* tetragonal Y-Sc-Ga compound YSc2Ga4 (space group I4/mmm, no. 139): DFT (r2SCAN) Y 4d partial density of states at the Fermi level per eV per Y atom 0.96, Sc 3d partial density of states at the Fermi level per eV per Sc atom 1.05, Ga 4s partial density of states at the Fermi level per eV per Ga atom 0.025, Ga 4p partial density of states at the Fermi level per eV per Ga atom 0.28
* cubic La-Ag-Au-Sn compound LaAgAuSn (space group F-43m, no. 216): DFT (r2SCAN) density of states at the Fermi energy including spin-orbit interaction 0.41 per eV per atom
* CaCu2P2 (space group I4/mmm): DFT (r2SCAN) number of electrons in occupied 3d states per Cu atom 9.7, DOS-weighted average of E − E_F over occupied Cu 3d states -4.14 eV, number of electrons in occupied 3p states per P atom 4.3, DOS-weighted average of E − E_F over occupied P 3p states -4.92 eV
* Zr8Co3Zn (space group C222): DFT (r2SCAN) number of electrons in occupied 4d states per Zr atom 3.2, DOS-weighted average of E − E_F over occupied Zr 4d states -1.54 eV, number of electrons in occupied 3d states per Co atom 7.9, DOS-weighted average of E − E_F over occupied Co 3d states -1.98 eV, number of electrons in occupied 3d states per Zn atom 9.9, DOS-weighted average of E − E_F over occupied Zn 3d states -7.41 eV